Simulation summary

Compound  Space group  System  Functional  Remark  Result
rock-salt CaO  Fm-3m  Bi substituting for Ca, 1 in 16  r2SCAN  -  substitution energy 7.1 eV
BaAlP2O8  P-3m1  Te substituting for P, 25% Te  r2SCAN  -  density of states within about 0.4 eV of the Fermi energy 0.379 states/eV per atom
Y4C5  #55  Zr_Y defect (5-fold site), 1 in 16  r2SCAN  -  a 6.566 Å; unit-cell parameter b 11.84 Å; c-axis length 3.666 Å; change in average atomic volume -1.614 %
Ag3In2GaSe6  C2/m  -  HSE06  doubtful: it includes the strain energy of another functional's geometry  ΔE_mix vs. R-3m AgInSe2 and R-3m AgGaSe2 5.511 meV/atom
In2GaP2Sb  #8  (010) slab, 4.2 Å film  r2SCAN+SOC  -  electron affinity (EA) 3.5 eV
ZrFe6Ge6  #191  (10-11) slab, 3.8 Å film  PET-OMat-S (machine-learned potential)  not the ground state  surface energy 1.3 J/m^2
Ba2HgSb2  #36  (100) slab, 9.7 Å film  HSEsol  -  theoretical Eg (direct) 1.312 eV
Al8PAs3Sb4  #160  Sn_Sb defect (site 1 of 4), 25% Sn  vdW-DF2  doubtful  net spin magnetic moment per cell 0.355 μ_B; maximum site-projected spin moment 0.179 μ_B
Fe4Zn3  #139  (101) slab, 8.6 Å film  N12  -  work function Φ 3.7 eV
CdHg2S3  Cmc21  -  PET-MAD-S 1.6 (machine-learned potential)  -  cell volume per atom 26 Å^3/atom
TiCuB  #63  Ga_B defect, 1 in 10  r2SCAN  -  a 3.288 Å; unit-cell parameter b 13.34 Å; c-axis length 3.067 Å; average bond length at the dopant site (2 nearest neighbors) 2.024 Å; change in average atomic volume 3.875 %
MgY6Ru5  #12  Ag_Ru defect (site 3 of 3), 1 in 10  AM05  -  density of states within about 0.4 eV of the Fermi energy 0.579 states/eV per atom
Ba2PdCuP2  P-6m2  (11-20) surface, 6.2 Å film  HSE06  -  theoretical band gap 0.0 eV
BaSr4Ca8  #12  (001) slab, 16.4 Å film  HSE06  -  theoretical band gap 0.0 eV
Mg2Cd3Se2Te3  F222  -  HSE06  -  cell volume per atom 32 Å^3/atom
RhNiZn2  #225  (110) slab, 4.1 Å film  HSE06  doubtful  work function Φ 4.5 eV
La3InO6  Cmc21  -  DD-r2SCANH  -  theoretical largest gap near EF 5.273 eV; theoretical HOMO-LUMO energy gap ΔEHL 5.273 eV
NaLiScSbS4  #10  -  TM  -  average electron effective mass 0.76 m₀
CaGeO3 perovskite  #62  -  DD-RSH-CAM  -  theoretical largest gap near EF 5.368 eV; theoretical HOMO-LUMO energy gap ΔEHL 5.368 eV
Zr6CuTe2  #189  -  r2SCAN  -  E_form -0.6 eV atom⁻¹
MgCd5SeTe5  Pm  Br substituting for Se, 1 in 4  r2SCAN+D4  -  theoretical largest gap near EF 1.194 eV; theoretical HOMO-LUMO energy gap ΔEHL 0.000 eV
Sn5Ge3Te4  #8  -  LDA  doubtful: it includes the strain energy of another functional's geometry  ΔE_mix vs. Cmcm Sn2Te and Cmcm Ge2Te 45.75 meV/atom
SnSi4  #12  Bi_Sn defect, 25% Bi  r2SCAN  -  a 13.31 Å; unit-cell parameter b 4.006 Å; c-axis length 9.799 Å; average bond length at the dopant site (4 nearest neighbors) 2.701 Å; change in average atomic volume 0.837 %
Cd4ZnS5  -  (010) film, about 10 Å thick ({110} on the underlying cubic axes)  PBEsol  -  valence band maximum below the vacuum level 5.9 eV
Ni5Al  #189  -  PBEsol  without LO-TO splitting  highest-frequency Γ mode without LO–TO splitting 346 cm^-1
CoPt3Al4  #146  -  PET-OMat-S (machine-learned potential)  -  cell volume per atom 14 Å^3/atom
La2RhIn8  P4/mmm  -  rVV10  doubtful: the average over energy may be far from the value at the Fermi level itself, and can even change the other way  density of states within about 0.4 eV of the Fermi energy 0.470 states/eV per atom
In2Ga4PAs5  #8  neutral Va_As defect (site 5 of 5), 36-atom cell  r2SCAN0  doubtful  net spin magnetic moment per cell 0.500 μ_B; maximum site-projected spin moment 0.067 μ_B
TiTaMoIr  #216  (110) slab, 4.4 Å film  HSE06  -  density of states within about 0.2 eV of the Fermi energy 0.558 states/eV per atom
Mg2Y3In  #123  -  r2SCAN  -  a 3.812 Å; c-axis length 11.24 Å; theoretical density 4.373 g/cc; average distance from each atom to its closest neighbor 3.271 Å; minimum interatomic distance 3.266 Å
ZrNb2Co4Ge4  Immm  -  r2SCAN  -  E_form -0.4 eV atom⁻¹
MgZn7S5Se3  Cm  As substituting for S (site 3 of 5), 1 in 10  r2SCAN+D3(BJ)-ATM  doubtful  theoretical largest gap near EF 1.678 eV